crystal & system & functional & result \\
\hline
Si(001)-2x1:H & reaction Si(SiH3)4(g) + H* → Si(SiH3)3* + SiH4(g) (exchange with a surface group; the two bonds swap partners) at a surface Ge atom next to Ge, 2.36 nm² cell & r2SCAN+rVV10 & length of the new Si-Ge bond in the product 2.40 Å \\
clean Ge(001)-(2×1) & reaction SiH3CH3(g) → SiH3* + CH3* (dissociative adsorption; the two halves go to neighbouring atoms of two dimers in one row) at whichever two nearby dimer atoms give the lowest path (bare Ge and bare Ge), 2.56 nm² cell & r2SCAN+rVV10 & length of the new Si-Ge bond in the product 2.38 Å; length of the new C-Ge bond in the product 1.97 Å \\